Simulation summary

With r²SCAN, we obtain for C diffusion along the coincidence interface of Ru(0001) with Si-terminated 3C-SiC(111) (4:3 surface unit cells, twist angle 30°, in-plane strain in SiC of 1.4% and 1.4%) (remark: this method missed its lab check; an idealized interface) an interstitial C migration energy along [2-1-10] of 1.28 eV and an interstitial C migration energy along [01-10] of 1.28 eV.
Calculations on C migration along the Σ9 (221)[1-10] symmetrical tilt grain boundary in fcc Cu with GGA-PBEsol (remark: the same calculation in r2SCAN missed its lab check) yield an interstitial C migration energy along [1-10] of 0.37 eV and an interstitial C migration energy along [11-4] of 1.24 eV.